First-principles data

Cs$_{2}$AgRhF$_{6}$ in Fm$\bar{3}$m was studied in HSE06, where its calculated direct gap E$_{g}$^dir equals 3.84 eV.